compound; symmetry; case; functional; electron affinity [eV]
tetragonal ordered Hf₀.₅Ti₀.₅O₂(100) surface; I4̄m2, #119; 7.8 Å thick; DFT-r2SCAN; 3.71
tetragonal ordered MgS₀.₅Se₀.₅(110) surface; P4/mmm, #123; 13.3 Å thick; DFT-PBEsol; 3.19